Calculations on the (110) surface plane of ordered InSe0.5S0.5 (space group Pmn21) (11.4 Å film) with PBEsol yield a surface energy per unit area of 0.3 J/m^2.
With WC, we obtain for Co8Ni (space group I4/mmm) a DOS within ~0.4 eV of EF of 1.160 states/eV per atom, a DOS spin polarization near EF of -66.51 % and a maximum spin magnetic moment on a single atom of 1.712 Bohr magnetons.
With HSE06, we obtain for a (110)-oriented slab of Ag1 Ga1 La1 Sc1 (about 13 Å thick) a calculated energy band gap of 0.0 eV.
With BLYP+D3(BJ)-ATM, we obtain for a B_Ge center in Ge3 P4 (space group P-43m) (1 in 24) a calculated highest occupied to lowest unoccupied eigenvalue gap of 0.000 eV.
Calculations on the (100) surface plane of B1 Li1 Mg1 N2 (space group I-4m2) (3.8 Å film) with rMS-RPBEl yield a conduction band minimum below the vacuum level of 1.7 eV.
Calculations on Ge2 Ni2 Np1 (space group I4/mmm) with rVV10 (remark: not the ground state) yield a DOS within ~0.2 eV of EF of 1.500 states/eV per atom, a DOS spin polarization near EF of 35.36 % and a maximum spin magnetic moment on a single atom of 3.578 Bohr magnetons.
With HSE06, we obtain for a (100) film of Pt4Ni4Ga (about 8 Å thick (on the ordered crystal's own axes), with Co for the outermost Ni) a work function φ of 4.4 eV.
Calculations on a (0001)-oriented slab of Al4 Ir2 Mn1 (about 13 Å thick (on the ordered crystal's own axes), with Sn for the outermost Al) with HSE06 yield a calculated energy band gap of 0.0 eV.
With MGGAC, we obtain for an Au_Ru center (4-fold site) in As4 Mg1 Ru6 (space group P-6m2) (1 in 18) a DOS within ~0.4 eV of EF of 0.515 states/eV per atom.
With PBEsol, we obtain for the (10-10) surface plane of I2 Rb1 Tl1 (space group R-3m) (8.7 Å film) an ionization energy of 5.1 eV.
With r2SCAN50, we obtain for a N_O center (site 6 of 6) in Hf3 O12 Sr4 Zr1 (space group P-1) (1 in 24) a calculated highest occupied to lowest unoccupied eigenvalue gap of 5.979 eV, a total spin moment ms of the cell of 1 Bohr magnetons and a maximum spin magnetic moment on a single atom of 0.750 Bohr magnetons.
Calculations on As4 B1 Ga7 In4 P8 (space group Fmm2) with PET-OMat-S (machine-learned potential) yield a ΔHf of -0.3 eV/atom.
Calculations on Al substituting for Rh in Mn3RhN (space group P-4m2) (1 in 8) with r2SCAN yield a DOS within ~0.4 eV of EF of 0.449 states/eV per atom, a DOS spin polarization near EF of -0.09 %, a total spin moment ms of the cell of 0.751 Bohr magnetons and a maximum spin magnetic moment on a single atom of 3.352 Bohr magnetons.
Calculations on Ta2ZnBr6 (space group C2/m) with LDA (remark: doubtful: the average over energy may be far from the value at the Fermi level itself, and can even change the other way) yield a DOS within ~0.4 eV of EF of 0.409 states/eV per atom.
With HSEsol, we obtain for HfZrTi2S4Se4 (space group C2/m) a harmonic mean of the directional hole effective masses of 0.228 m_0.
Calculations on Al2 Pd1 Zr2 (space group P4/mbm) with LDA yield a DOS within ~0.2 eV of EF of 0.475 states/eV per atom.
Calculations on the (100) surface of TiAl3N4 (space group I4/mmm) (6.2 Å film) with TM yield a DOS within ~0.2 eV of EF of 0.397 states/eV per atom.
Calculations on the (100) surface plane of Ir8 Ni2 V1 (space group C2/m) (19.5 Å film) with r2SCAN yield a work function φ of 4.8 eV.
Calculations on a neutral Ag interstitial in Ag5Cu (space group P4/mmm) (24-atom cell, Cu-rich) with r2SCAN+SOC (remark: doubtful: it includes the strain energy of another functional's geometry) yield a formation enthalpy of 1.9 eV.
Calculations on a sheet of CuSO4 (space group P21/m) (3 layers) with HSE06+D3(BJ) (remark: not the ground state) yield a total magnetic moment per atom of 0.2 μ_B/atom.
Calculations on ZrVAg2Ga4 (space group P4mm) with r2SCAN yield a DOS spin polarization near EF of 9.99 % and a maximum spin magnetic moment on a single atom of 2.009 Bohr magnetons.
Calculations on an Ag_Pt center (next to 8 Al, 1 Cu, 4 Ni and 1 Pt) in Al6 Cu1 Ni3 Pt2 (space group Cm) (1 in 6) with HSEsol yield a DOS within ~0.4 eV of EF of 0.207 states/eV per atom.
With HSE06, we obtain for the (010) surface plane of Eu1 Ir1 Sn2 (space group Cmcm) (11.0 Å film) a DOS within ~0.2 eV of EF of 0.328 states/eV per atom, a DOS spin polarization near EF of 7.57 % and a maximum spin magnetic moment on a single atom of 6.983 Bohr magnetons.
With r2SCAN, we obtain for a Te_As center (site 4 of 5) in Al1 As5 Ga7 P3 (space group Cm) (1 in 10) a cell length a of 13.20 Å, a b lattice parameter of 3.989 Å, a lattice parameter c of 13.79 Å, a doped-site bond distance d_avg, averaged over the 4 nearest neighbours of 2.678 Å and a ΔV/V (per-atom volumes) of 2.417 %.